Computed values

Formula & Theory & Interfacial spacing d [Å] \\
\hline
RuO2 (110)–V (110) interface & r2SCAN+rVV10 & 0.95 \\
CaMoO4 (112)–Mo (110) interface & r2SCAN+rVV10 & 1.24 \\